Hf₅Si₃ on Si(110) | r2SCAN meta-GGA | interface energy: 1.04 J/m²